Relaxed structures from a DFT study of Cu(CH3C(O)CHC(CH2)O)(P(CH3)3) adsorbed on Al/Cu-terminated η2-CuAl(001) (axes b < c < a)

They can include metastable forms and reference structures, such as a clean host or a free molecule. Learned potentials proposed many of the starting structures, and made any amorphous part.

A slab (Al72C8Cu67H15O2P), relaxed in rev-vdW-DF2 with the first 96 atoms held:
165
Lattice="12.7364 0 0 -3.9308 11.6078 0 0 0 30" pbc="T T F"
Al 2.988 1.012 6
Al 9.356 1.012 6
Cu 0.957 2.48 6.026
Cu 7.325 2.48 6.026
Al 1.677 4.881 6
Al 8.045 4.881 6
Cu -0.354 6.35 6.026
Cu 6.015 6.35 6.026
Al 0.367 8.75 6
Al 6.735 8.75 6
Cu -1.664 10.219 6.026
Cu 4.704 10.219 6.026
Al 0.236 0.08 6.053
Al 6.604 0.08 6.053
Al -1.074 3.949 6.053
Al 5.294 3.949 6.053
Al -2.385 7.819 6.053
Al 3.984 7.819 6.053
Cu 3.058 3.192 7.314
Cu 9.426 3.192 7.314
Cu 1.748 7.061 7.314
Cu 8.116 7.061 7.314
Cu 0.438 10.931 7.314
Cu 6.806 10.931 7.314
Cu 5.284 1.789 7.399
Cu 11.652 1.789 7.399
Cu 3.973 5.659 7.399
Cu 10.341 5.659 7.399
Cu 2.663 9.528 7.399
Cu 9.031 9.528 7.399
Al 0.909 2.464 8.638
Al 7.277 2.464 8.638
Al -0.401 6.334 8.638
Al 5.967 6.334 8.638
Al -1.711 10.203 8.638
Al 4.657 10.203 8.638
Al 3.487 1.181 8.86
Al 9.855 1.181 8.86
Al 2.177 5.05 8.86
Al 8.545 5.05 8.86
Al 0.866 8.919 8.86
Al 7.235 8.919 8.86
Al 4.754 3.767 9.083
Al 11.123 3.767 9.083
Al 3.444 7.636 9.083
Al 9.812 7.636 9.083
Al 2.134 11.505 9.083
Al 8.502 11.505 9.083
Cu 1.69 0.572 10.321
Cu 8.059 0.572 10.321
Cu 0.38 4.442 10.321
Cu 6.748 4.442 10.321
Cu -0.93 8.311 10.321
Cu 5.438 8.311 10.321
Cu 2.605 3.039 10.406
Cu 8.974 3.039 10.406
Cu 1.295 6.908 10.406
Cu 7.663 6.908 10.406
Cu -0.015 10.777 10.406
Cu 6.353 10.777 10.406
Al 3.986 1.35 11.72
Al 10.354 1.35 11.72
Al 0.37 2.282 11.668
Al 6.738 2.282 11.668
Cu 4.707 3.75 11.694
Cu 11.075 3.75 11.694
Al 2.676 5.219 11.72
Al 9.044 5.219 11.72
Al -0.941 6.151 11.668
Al 5.427 6.151 11.668
Cu 3.397 7.62 11.694
Cu 9.765 7.62 11.694
Al 1.366 9.088 11.72
Al 7.734 9.088 11.72
Al -2.251 10.02 11.668
Al 4.117 10.02 11.668
Cu 2.086 11.489 11.694
Cu 8.455 11.489 11.694
Cu 1.75 0.593 12.982
Cu 8.119 0.593 12.982
Cu 0.44 4.462 12.982
Cu 6.808 4.462 12.982
Cu -0.87 8.331 12.982
Cu 5.498 8.331 12.982
Cu 2.666 3.059 13.067
Cu 9.034 3.059 13.067
Cu 1.355 6.928 13.067
Cu 7.723 6.928 13.067
Cu 0.045 10.798 13.067
Cu 6.413 10.798 13.067
Al 4.659 3.734 14.305
Al 11.028 3.734 14.305
Al 3.349 7.604 14.305
Al 9.717 7.604 14.305
Al 2.039 11.473 14.305
Al 8.407 11.473 14.305
Al 7.221 2.442 14.547
Al 5.904 6.315 14.537
Al 4.598 10.178 14.55
Al 0.886 2.461 14.595
Al -0.451 6.321 14.558
Al -1.748 10.194 14.582
Al 3.46 1.172 14.723
Al 2.131 5.054 14.748
Al 9.796 1.155 14.758
Al 8.481 5.04 14.763
Al 0.812 8.885 14.781
Al 7.184 8.891 14.769
Cu 11.809 1.795 16.044
Cu 1.239 0.434 16.116
Cu 5.442 1.839 16.069
Cu 4.139 5.699 16.074
Cu 10.485 5.729 16.053
Cu -1.394 8.194 16.146
Cu 2.809 9.573 16.085
Cu 9.164 9.623 16.077
Cu 7.584 0.397 16.179
Cu -0.081 4.257 16.157
Cu 6.275 4.286 16.169
Cu 4.977 8.161 16.171
Al 10.332 3.489 17.044
Al 1.305 11.226 17.128
Cu 3.308 1.125 17.215
Al 3.953 3.472 17.151
Al 2.697 7.36 17.152
Cu 9.709 1.129 17.264
Al 7.692 2.603 17.317
Cu 2.031 4.957 17.259
Cu 8.388 5.013 17.266
Al 0.071 6.416 17.324
Al 6.433 6.509 17.288
Al 9.125 7.431 17.293
Cu 0.703 8.841 17.32
Cu 7.107 8.898 17.276
Al 5.168 10.376 17.288
Al -1.409 10.366 17.501
Al 7.904 11.327 17.517
Al 1.215 2.562 17.552
Cu -1.389 7.859 18.618
O 8.673 11.561 19.153
H -0.7 2.509 19.329
O -1.749 10.035 19.282
C 0.354 2.256 19.491
C 0.621 0.868 19.695
H 9.262 5.102 19.931
H 10.919 4.455 19.985
H 0.891 2.942 20.157
C -1.456 10.892 20.255
C 1.797 0.466 20.424
C 10.207 5.119 20.495
P -1.851 6.816 20.528
H 0.573 10.265 20.47
H 8.701 7.72 21.029
H 2.205 1.185 21.136
H 0.307 5.908 21.128
C -0.286 10.523 21.113
H 10.039 4.751 21.52
C -0.397 6.588 21.629
C 9.663 7.709 21.563
H -2.763 8.752 21.707
H -0.522 9.626 21.707
H 0.118 7.542 21.793
H -0.01 11.331 21.801
H 9.536 7.221 22.541
H -0.695 6.158 22.598

A slab (Al72C8Cu67H15O2P), relaxed in rev-vdW-DF2 with the first 96 atoms held:
165
Lattice="12.7364 0 0 -3.9308 11.6078 0 0 0 30" pbc="T T F"
Al 2.988 1.012 6
Al 9.356 1.012 6
Cu 0.957 2.48 6.026
Cu 7.325 2.48 6.026
Al 1.677 4.881 6
Al 8.045 4.881 6
Cu -0.354 6.35 6.026
Cu 6.015 6.35 6.026
Al 0.367 8.75 6
Al 6.735 8.75 6
Cu -1.664 10.219 6.026
Cu 4.704 10.219 6.026
Al 0.236 0.08 6.053
Al 6.604 0.08 6.053
Al -1.074 3.949 6.053
Al 5.294 3.949 6.053
Al -2.385 7.819 6.053
Al 3.984 7.819 6.053
Cu 3.058 3.192 7.314
Cu 9.426 3.192 7.314
Cu 1.748 7.061 7.314
Cu 8.116 7.061 7.314
Cu 0.438 10.931 7.314
Cu 6.806 10.931 7.314
Cu 5.284 1.789 7.399
Cu 11.652 1.789 7.399
Cu 3.973 5.659 7.399
Cu 10.341 5.659 7.399
Cu 2.663 9.528 7.399
Cu 9.031 9.528 7.399
Al 0.909 2.464 8.638
Al 7.277 2.464 8.638
Al -0.401 6.334 8.638
Al 5.967 6.334 8.638
Al -1.711 10.203 8.638
Al 4.657 10.203 8.638
Al 3.487 1.181 8.86
Al 9.855 1.181 8.86
Al 2.177 5.05 8.86
Al 8.545 5.05 8.86
Al 0.866 8.919 8.86
Al 7.235 8.919 8.86
Al 4.754 3.767 9.083
Al 11.123 3.767 9.083
Al 3.444 7.636 9.083
Al 9.812 7.636 9.083
Al 2.134 11.505 9.083
Al 8.502 11.505 9.083
Cu 1.69 0.572 10.321
Cu 8.059 0.572 10.321
Cu 0.38 4.442 10.321
Cu 6.748 4.442 10.321
Cu -0.93 8.311 10.321
Cu 5.438 8.311 10.321
Cu 2.605 3.039 10.406
Cu 8.974 3.039 10.406
Cu 1.295 6.908 10.406
Cu 7.663 6.908 10.406
Cu -0.015 10.777 10.406
Cu 6.353 10.777 10.406
Al 3.986 1.35 11.72
Al 10.354 1.35 11.72
Al 0.37 2.282 11.668
Al 6.738 2.282 11.668
Cu 4.707 3.75 11.694
Cu 11.075 3.75 11.694
Al 2.676 5.219 11.72
Al 9.044 5.219 11.72
Al -0.941 6.151 11.668
Al 5.427 6.151 11.668
Cu 3.397 7.62 11.694
Cu 9.765 7.62 11.694
Al 1.366 9.088 11.72
Al 7.734 9.088 11.72
Al -2.251 10.02 11.668
Al 4.117 10.02 11.668
Cu 2.086 11.489 11.694
Cu 8.455 11.489 11.694
Cu 1.75 0.593 12.982
Cu 8.119 0.593 12.982
Cu 0.44 4.462 12.982
Cu 6.808 4.462 12.982
Cu -0.87 8.331 12.982
Cu 5.498 8.331 12.982
Cu 2.666 3.059 13.067
Cu 9.034 3.059 13.067
Cu 1.355 6.928 13.067
Cu 7.723 6.928 13.067
Cu 0.045 10.798 13.067
Cu 6.413 10.798 13.067
Al 4.659 3.734 14.305
Al 11.028 3.734 14.305
Al 3.349 7.604 14.305
Al 9.717 7.604 14.305
Al 2.039 11.473 14.305
Al 8.407 11.473 14.305
Al 0.85 2.441 14.543
Al -0.468 6.311 14.534
Al 5.915 6.309 14.549
Al -1.764 10.182 14.542
Al 7.259 2.466 14.599
Al 4.613 10.193 14.586
Al 9.825 1.167 14.725
Al 7.199 8.89 14.742
Al 3.428 1.16 14.752
Al 2.11 5.027 14.768
Al 8.484 5.058 14.765
Al 0.825 8.896 14.775
Cu 5.433 1.82 16.039
Cu 7.612 0.435 16.118
Cu 11.801 1.845 16.066
Cu 4.123 5.712 16.062
Cu 10.493 5.7 16.075
Cu 4.978 8.168 16.145
Cu 9.196 9.58 16.073
Cu 1.212 0.412 16.159
Cu -0.104 4.274 16.156
Cu 6.282 4.263 16.174
Cu -1.392 8.164 16.168
Cu 2.817 9.629 16.15
Al 3.962 3.499 17.091
Al 10.29 3.475 17.142
Al 9.055 7.362 17.146
Al 7.695 11.235 17.121
Cu 9.675 1.119 17.22
Al 2.684 7.356 17.15
Cu 7.092 8.845 17.232
Cu 3.317 1.142 17.257
Al 1.304 2.6 17.323
Cu 1.996 4.992 17.282
Cu 8.364 4.976 17.281
Al 0.016 6.476 17.282
Al 6.371 6.47 17.324
Cu 0.691 8.906 17.285
Al -1.245 10.387 17.294
Al 5.047 10.32 17.474
Al 1.475 11.381 17.463
Al 7.577 2.554 17.559
Cu 2.647 9.256 18.762
O 2.269 11.522 19.141
H 5.649 2.473 19.341
O 4.652 9.986 19.253
C 6.697 2.207 19.514
C 6.97 0.826 19.703
H 2.063 5.945 20.138
H 7.241 2.89 20.175
H -0.281 7.756 20.195
C 4.92 10.862 20.228
C 8.141 0.409 20.428
H 7.009 10.48 20.383
P 2.027 8.307 20.706
H 3.584 6.455 20.908
C 2.489 6.553 20.952
C 0.221 8.309 21.002
H -0.148 9.345 20.978
C 6.123 10.506 21.043
H 8.537 1.117 21.158
H 6.015 9.486 21.446
H 2.124 6.179 21.92
H 6.298 11.212 21.863
H -0.02 7.851 21.974
C 2.662 9.1 22.237
H 2.378 10.162 22.243
H 3.759 9.04 22.255
H 2.258 8.604 23.133

A slab (Al72C8Cu67H15O2P), relaxed in rev-vdW-DF2 with the first 96 atoms held:
165
Lattice="12.7364 0 0 -3.9308 11.6078 0 0 0 30" pbc="T T F"
Al 2.988 1.012 6
Al 9.356 1.012 6
Cu 0.957 2.48 6.026
Cu 7.325 2.48 6.026
Al 1.677 4.881 6
Al 8.045 4.881 6
Cu -0.354 6.35 6.026
Cu 6.015 6.35 6.026
Al 0.367 8.75 6
Al 6.735 8.75 6
Cu -1.664 10.219 6.026
Cu 4.704 10.219 6.026
Al 0.236 0.08 6.053
Al 6.604 0.08 6.053
Al -1.074 3.949 6.053
Al 5.294 3.949 6.053
Al -2.385 7.819 6.053
Al 3.984 7.819 6.053
Cu 3.058 3.192 7.314
Cu 9.426 3.192 7.314
Cu 1.748 7.061 7.314
Cu 8.116 7.061 7.314
Cu 0.438 10.931 7.314
Cu 6.806 10.931 7.314
Cu 5.284 1.789 7.399
Cu 11.652 1.789 7.399
Cu 3.973 5.659 7.399
Cu 10.341 5.659 7.399
Cu 2.663 9.528 7.399
Cu 9.031 9.528 7.399
Al 0.909 2.464 8.638
Al 7.277 2.464 8.638
Al -0.401 6.334 8.638
Al 5.967 6.334 8.638
Al -1.711 10.203 8.638
Al 4.657 10.203 8.638
Al 3.487 1.181 8.86
Al 9.855 1.181 8.86
Al 2.177 5.05 8.86
Al 8.545 5.05 8.86
Al 0.866 8.919 8.86
Al 7.235 8.919 8.86
Al 4.754 3.767 9.083
Al 11.123 3.767 9.083
Al 3.444 7.636 9.083
Al 9.812 7.636 9.083
Al 2.134 11.505 9.083
Al 8.502 11.505 9.083
Cu 1.69 0.572 10.321
Cu 8.059 0.572 10.321
Cu 0.38 4.442 10.321
Cu 6.748 4.442 10.321
Cu -0.93 8.311 10.321
Cu 5.438 8.311 10.321
Cu 2.605 3.039 10.406
Cu 8.974 3.039 10.406
Cu 1.295 6.908 10.406
Cu 7.663 6.908 10.406
Cu -0.015 10.777 10.406
Cu 6.353 10.777 10.406
Al 3.986 1.35 11.72
Al 10.354 1.35 11.72
Al 0.37 2.282 11.668
Al 6.738 2.282 11.668
Cu 4.707 3.75 11.694
Cu 11.075 3.75 11.694
Al 2.676 5.219 11.72
Al 9.044 5.219 11.72
Al -0.941 6.151 11.668
Al 5.427 6.151 11.668
Cu 3.397 7.62 11.694
Cu 9.765 7.62 11.694
Al 1.366 9.088 11.72
Al 7.734 9.088 11.72
Al -2.251 10.02 11.668
Al 4.117 10.02 11.668
Cu 2.086 11.489 11.694
Cu 8.455 11.489 11.694
Cu 1.75 0.593 12.982
Cu 8.119 0.593 12.982
Cu 0.44 4.462 12.982
Cu 6.808 4.462 12.982
Cu -0.87 8.331 12.982
Cu 5.498 8.331 12.982
Cu 2.666 3.059 13.067
Cu 9.034 3.059 13.067
Cu 1.355 6.928 13.067
Cu 7.723 6.928 13.067
Cu 0.045 10.798 13.067
Cu 6.413 10.798 13.067
Al 4.659 3.734 14.305
Al 11.028 3.734 14.305
Al 3.349 7.604 14.305
Al 9.717 7.604 14.305
Al 2.039 11.473 14.305
Al 8.407 11.473 14.305
Al 7.219 2.442 14.532
Al 5.913 6.314 14.55
Al -1.784 10.171 14.522
Al 4.606 10.185 14.535
Al 0.865 2.476 14.587
Al -0.452 6.294 14.553
Al 3.458 1.141 14.745
Al 9.812 1.163 14.743
Al 8.492 5.028 14.749
Al 2.111 5.054 14.776
Al 0.807 8.916 14.767
Al 7.186 8.902 14.77
Cu 1.254 0.431 16.085
Cu 7.616 0.414 16.147
Cu 5.453 1.84 16.064
Cu 11.802 1.83 16.065
Cu 4.13 5.7 16.081
Cu 10.495 5.686 16.058
Cu -1.39 8.158 16.146
Cu 2.832 9.584 16.057
Cu 9.181 9.62 16.092
Cu -0.08 4.254 16.224
Cu 6.273 4.282 16.17
Cu 4.987 8.167 16.167
Al 2.695 7.378 17.132
Al 9.084 7.39 17.149
Cu 9.739 1.153 17.239
Al 7.779 2.629 17.246
Al 3.976 3.472 17.161
Cu 8.383 5.02 17.24
Al 1.414 11.254 17.159
Cu 3.355 1.112 17.255
Cu 2.044 4.96 17.294
Al 0.027 6.51 17.302
Al 6.4 6.497 17.313
Cu 0.737 8.872 17.286
Cu 7.114 8.89 17.287
Al -1.251 10.358 17.252
Al 5.19 10.396 17.263
Al 10.466 3.566 17.423
Al 1.281 2.485 17.505
Al 7.914 11.325 17.497
Cu 0.148 4.595 18.867
O 0.474 2.315 19.163
O 10.869 3.911 19.209
H -2.99 11.349 19.368
C 12.631 0.036 19.503
C -0.344 1.421 19.693
H 8.11 10.972 20.134
C 10.571 3.064 20.201
H 3.267 5.591 20.189
H 1.222 7.725 20.283
C 11.229 1.879 20.405
H 8.511 3.569 20.377
P 0.936 5.374 20.824
H 2.941 4.011 20.937
C 9.401 3.491 21.027
C 2.736 5.089 21.012
H 10.806 1.191 21.139
C 0.772 7.173 21.122
H -0.294 7.442 21.163
H 9.578 4.503 21.427
H 9.195 2.798 21.852
H 3.101 5.47 21.978
H 1.262 7.467 22.063
H 0.391 3.559 22.349
C 0.265 4.65 22.375
H -0.809 4.868 22.447
H 0.777 5.059 23.26

A slab (Al72C8Cu67H15O2P), relaxed in rev-vdW-DF2 with the first 96 atoms held:
165
Lattice="12.7364 0 0 -3.9308 11.6078 0 0 0 30" pbc="T T F"
Al 2.988 1.012 6
Al 9.356 1.012 6
Cu 0.957 2.48 6.026
Cu 7.325 2.48 6.026
Al 1.677 4.881 6
Al 8.045 4.881 6
Cu -0.354 6.35 6.026
Cu 6.015 6.35 6.026
Al 0.367 8.75 6
Al 6.735 8.75 6
Cu -1.664 10.219 6.026
Cu 4.704 10.219 6.026
Al 0.236 0.08 6.053
Al 6.604 0.08 6.053
Al -1.074 3.949 6.053
Al 5.294 3.949 6.053
Al -2.385 7.819 6.053
Al 3.984 7.819 6.053
Cu 3.058 3.192 7.314
Cu 9.426 3.192 7.314
Cu 1.748 7.061 7.314
Cu 8.116 7.061 7.314
Cu 0.438 10.931 7.314
Cu 6.806 10.931 7.314
Cu 5.284 1.789 7.399
Cu 11.652 1.789 7.399
Cu 3.973 5.659 7.399
Cu 10.341 5.659 7.399
Cu 2.663 9.528 7.399
Cu 9.031 9.528 7.399
Al 0.909 2.464 8.638
Al 7.277 2.464 8.638
Al -0.401 6.334 8.638
Al 5.967 6.334 8.638
Al -1.711 10.203 8.638
Al 4.657 10.203 8.638
Al 3.487 1.181 8.86
Al 9.855 1.181 8.86
Al 2.177 5.05 8.86
Al 8.545 5.05 8.86
Al 0.866 8.919 8.86
Al 7.235 8.919 8.86
Al 4.754 3.767 9.083
Al 11.123 3.767 9.083
Al 3.444 7.636 9.083
Al 9.812 7.636 9.083
Al 2.134 11.505 9.083
Al 8.502 11.505 9.083
Cu 1.69 0.572 10.321
Cu 8.059 0.572 10.321
Cu 0.38 4.442 10.321
Cu 6.748 4.442 10.321
Cu -0.93 8.311 10.321
Cu 5.438 8.311 10.321
Cu 2.605 3.039 10.406
Cu 8.974 3.039 10.406
Cu 1.295 6.908 10.406
Cu 7.663 6.908 10.406
Cu -0.015 10.777 10.406
Cu 6.353 10.777 10.406
Al 3.986 1.35 11.72
Al 10.354 1.35 11.72
Al 0.37 2.282 11.668
Al 6.738 2.282 11.668
Cu 4.707 3.75 11.694
Cu 11.075 3.75 11.694
Al 2.676 5.219 11.72
Al 9.044 5.219 11.72
Al -0.941 6.151 11.668
Al 5.427 6.151 11.668
Cu 3.397 7.62 11.694
Cu 9.765 7.62 11.694
Al 1.366 9.088 11.72
Al 7.734 9.088 11.72
Al -2.251 10.02 11.668
Al 4.117 10.02 11.668
Cu 2.086 11.489 11.694
Cu 8.455 11.489 11.694
Cu 1.75 0.593 12.982
Cu 8.119 0.593 12.982
Cu 0.44 4.462 12.982
Cu 6.808 4.462 12.982
Cu -0.87 8.331 12.982
Cu 5.498 8.331 12.982
Cu 2.666 3.059 13.067
Cu 9.034 3.059 13.067
Cu 1.355 6.928 13.067
Cu 7.723 6.928 13.067
Cu 0.045 10.798 13.067
Cu 6.413 10.798 13.067
Al 4.659 3.734 14.305
Al 11.028 3.734 14.305
Al 3.349 7.604 14.305
Al 9.717 7.604 14.305
Al 2.039 11.473 14.305
Al 8.407 11.473 14.305
Al 7.218 2.441 14.543
Al -0.455 6.311 14.549
Al 5.898 6.31 14.529
Al 4.606 10.184 14.545
Al 0.889 2.465 14.599
Al -1.753 10.192 14.588
Al 3.457 1.168 14.724
Al 0.829 8.889 14.743
Al 9.797 1.162 14.752
Al 8.477 5.026 14.771
Al 2.115 5.058 14.765
Al 7.193 8.896 14.773
Cu 11.802 1.815 16.041
Cu 1.246 0.434 16.118
Cu 5.434 1.846 16.065
Cu 4.125 5.7 16.074
Cu 10.492 5.71 16.063
Cu 2.826 9.58 16.072
Cu 9.183 9.63 16.148
Cu 7.581 0.412 16.161
Cu -0.087 4.262 16.174
Cu 6.265 4.274 16.158
Cu -1.397 8.17 16.158
Cu 4.973 8.166 16.163
Al 3.923 3.476 17.142
Al 10.329 3.497 17.091
Al 2.687 7.362 17.145
Al 9.038 7.351 17.137
Al 1.327 11.237 17.119
Cu 3.308 1.122 17.219
Cu 0.725 8.845 17.232
Cu 9.689 1.138 17.259
Al 7.674 2.6 17.324
Cu 1.997 4.974 17.281
Cu 8.364 4.991 17.289
Al 0.007 6.47 17.318
Al 6.383 6.482 17.273
Cu 7.048 8.91 17.285
Al 5.117 10.386 17.304
Al -1.317 10.324 17.485
Al 7.846 11.374 17.472
Al 1.206 2.553 17.558
Cu 9.024 9.238 18.734
O 8.672 11.499 19.14
H -0.736 2.442 19.328
O -1.65 10.008 19.276
C 0.316 2.197 19.506
C 0.617 0.822 19.699
H 0.842 2.891 20.169
H 10.192 6.139 20.17
H 7.352 6.252 20.169
C -1.401 10.901 20.238
C 1.798 0.437 20.424
H 0.681 10.485 20.418
P 8.85 8.093 20.657
H -1.545 7.464 20.813
H 6.469 7.65 20.834
C 10.238 6.929 20.935
C 7.38 7.043 20.935
H 2.179 1.161 21.146
C -0.203 10.573 21.073
H -0.334 9.587 21.549
H -0.014 11.327 21.847
H 10.187 6.473 21.936
H 7.412 6.583 21.934
H 7.995 9.823 22.128
C 8.863 9.148 22.16
H -2.967 9.767 22.174
H 8.817 8.536 23.073

A slab (Al72C8Cu67H15O2P), relaxed in rev-vdW-DF2 with the first 96 atoms held:
165
Lattice="12.7364 0 0 -3.9308 11.6078 0 0 0 30" pbc="T T F"
Al 2.988 1.012 6
Al 9.356 1.012 6
Cu 0.957 2.48 6.026
Cu 7.325 2.48 6.026
Al 1.677 4.881 6
Al 8.045 4.881 6
Cu -0.354 6.35 6.026
Cu 6.015 6.35 6.026
Al 0.367 8.75 6
Al 6.735 8.75 6
Cu -1.664 10.219 6.026
Cu 4.704 10.219 6.026
Al 0.236 0.08 6.053
Al 6.604 0.08 6.053
Al -1.074 3.949 6.053
Al 5.294 3.949 6.053
Al -2.385 7.819 6.053
Al 3.984 7.819 6.053
Cu 3.058 3.192 7.314
Cu 9.426 3.192 7.314
Cu 1.748 7.061 7.314
Cu 8.116 7.061 7.314
Cu 0.438 10.931 7.314
Cu 6.806 10.931 7.314
Cu 5.284 1.789 7.399
Cu 11.652 1.789 7.399
Cu 3.973 5.659 7.399
Cu 10.341 5.659 7.399
Cu 2.663 9.528 7.399
Cu 9.031 9.528 7.399
Al 0.909 2.464 8.638
Al 7.277 2.464 8.638
Al -0.401 6.334 8.638
Al 5.967 6.334 8.638
Al -1.711 10.203 8.638
Al 4.657 10.203 8.638
Al 3.487 1.181 8.86
Al 9.855 1.181 8.86
Al 2.177 5.05 8.86
Al 8.545 5.05 8.86
Al 0.866 8.919 8.86
Al 7.235 8.919 8.86
Al 4.754 3.767 9.083
Al 11.123 3.767 9.083
Al 3.444 7.636 9.083
Al 9.812 7.636 9.083
Al 2.134 11.505 9.083
Al 8.502 11.505 9.083
Cu 1.69 0.572 10.321
Cu 8.059 0.572 10.321
Cu 0.38 4.442 10.321
Cu 6.748 4.442 10.321
Cu -0.93 8.311 10.321
Cu 5.438 8.311 10.321
Cu 2.605 3.039 10.406
Cu 8.974 3.039 10.406
Cu 1.295 6.908 10.406
Cu 7.663 6.908 10.406
Cu -0.015 10.777 10.406
Cu 6.353 10.777 10.406
Al 3.986 1.35 11.72
Al 10.354 1.35 11.72
Al 0.37 2.282 11.668
Al 6.738 2.282 11.668
Cu 4.707 3.75 11.694
Cu 11.075 3.75 11.694
Al 2.676 5.219 11.72
Al 9.044 5.219 11.72
Al -0.941 6.151 11.668
Al 5.427 6.151 11.668
Cu 3.397 7.62 11.694
Cu 9.765 7.62 11.694
Al 1.366 9.088 11.72
Al 7.734 9.088 11.72
Al -2.251 10.02 11.668
Al 4.117 10.02 11.668
Cu 2.086 11.489 11.694
Cu 8.455 11.489 11.694
Cu 1.75 0.593 12.982
Cu 8.119 0.593 12.982
Cu 0.44 4.462 12.982
Cu 6.808 4.462 12.982
Cu -0.87 8.331 12.982
Cu 5.498 8.331 12.982
Cu 2.666 3.059 13.067
Cu 9.034 3.059 13.067
Cu 1.355 6.928 13.067
Cu 7.723 6.928 13.067
Cu 0.045 10.798 13.067
Cu 6.413 10.798 13.067
Al 4.659 3.734 14.305
Al 11.028 3.734 14.305
Al 3.349 7.604 14.305
Al 9.717 7.604 14.305
Al 2.039 11.473 14.305
Al 8.407 11.473 14.305
Al 0.843 2.439 14.525
Al -0.459 6.316 14.543
Al -1.765 10.187 14.54
Al 4.575 10.175 14.508
Al 7.246 2.455 14.579
Al 5.945 6.318 14.585
Al 3.443 1.166 14.734
Al 9.827 1.136 14.755
Al 2.114 5.024 14.777
Al 8.504 5.049 14.753
Al 0.816 8.904 14.759
Al 7.175 8.922 14.764
Cu 1.236 0.418 16.149
Cu 7.616 0.452 16.096
Cu 5.44 1.827 16.055
Cu 11.816 1.856 16.075
Cu 6.317 4.255 16.133
Cu 4.138 5.662 16.07
Cu 10.508 5.702 16.079
Cu 4.983 8.144 16.139
Cu 2.81 9.627 16.078
Cu 9.195 9.579 16.067
Cu -0.073 4.292 16.177
Cu -1.398 8.166 16.159
Al 2.654 7.436 17.143
Al 9.034 7.355 17.134
Cu 3.371 1.137 17.223
Al 1.435 2.638 17.234
Al 10.328 3.489 17.171
Al 5.123 10.37 17.204
Al 7.77 11.258 17.161
Cu 9.701 1.134 17.263
Cu 2.031 5.029 17.311
Cu 8.388 4.961 17.26
Al 0.015 6.499 17.318
Cu 0.709 8.905 17.267
Cu 7.093 8.86 17.265
Al -1.21 10.395 17.274
Al 4.168 3.512 17.448
Al 6.38 6.439 17.411
Al 1.542 11.309 17.488
Al 7.59 2.542 17.564
Cu 4.116 6.049 18.524
O 6.764 2.297 19.163
O 4.437 3.821 19.248
H 3.393 11.353 19.331
C 2.334 11.6 19.464
C 5.991 1.376 19.672
H 4.277 9.42 20.021
H 5.946 8.808 20.078
H 1.777 10.907 20.105
C 4.122 2.952 20.198
C 4.798 1.769 20.374
H 2.08 3.554 20.359
P 4.324 7.046 20.498
C 4.963 8.756 20.566
H 2.094 7.88 20.904
C 2.921 3.298 21.026
H 4.37 1.04 21.063
H 6.486 6.224 21.187
H 2.265 6.234 21.543
C 2.766 7.207 21.457
H 3.126 4.189 21.64
C 5.478 6.17 21.623
H 5.041 9.097 21.61
H 2.632 2.476 21.692
H 5.211 5.109 21.705
H 2.953 7.618 22.461
H 5.484 6.631 22.622
